Calculations on the gas-phase reaction MoCl5 + Si(OCH3)(OSiH3)3 → Mo(CH3O)Cl4 + SiCl(OSiH3)3 (second reactant: a molecular model of a methoxy group; surface modeled: silica) with ωB97M-V//ωB97X-D3(BJ) (remark: not checked against measurements) yield an enthalpic barrier at 298 K from infinitely separated reactants along the doublet reaction path of 24.0 kJ/mol.